Simulation summary

We ran HSE06 ΔSCF on r2SCAN+rVV10 geometries on a surface Hf atom (bonded to 6 O; 0.8 Å below the adsorbate-free surface's top heavy atom) beside intact adsorbed B2H6 on bare monoclinic HfO2(001) (coverage 0.95 per nm²) (remark: its lab check passed, but had no case like this; the surface is metastable, as it has a lower form; its calibration, in a metal, may not carry over; at best metastable, as a reacted form is lower; a bond of the surface opens; less sure for a transition metal in a compound) and found that its EB(Hf 4f7/2) (adsorbate-free surface E_vac = 0, calibrated to one experimental line) is 21.92 eV.